{"compound": "GeNi₂S₃", "space_group": "Cc", "method": "r²SCAN", "electric field gradient (EFG) V_zz at germanium nuclei [×10²¹ V/m²]": -4.82, "germanium electric field gradient (EFG) asymmetry parameter": 0.67, "abs(C_Q) for Ge [MHz]": 22.9, "max. NQR freq. (Ge) [MHz]": 3.67}
{"compound": "C₃Hf₄Pd", "space_group": "R-3m", "method": "r²SCAN", "small-sphere absorption in water over the 400–700 nm range [μm²/μm³]": 18, "small-sphere absorption in water over the 700–1350 nm range [μm²/μm³]": 6.1}